wurtzite zinc oxide [#186], Pb substitutional on Zn (PbZn), charge +1, spin 1/2, about C3v symmetry, nucleus: Zn with 4 O at 1.96 to 2.02 Å, 5.19 Å from the atom with the most spin | r2SCAN on HSE06 geometries | zinc-67 nuclear quadrupole coupling constant (NQCC) 7.72 MHz | Voronoi atomic spin population ρ 0.002 electrons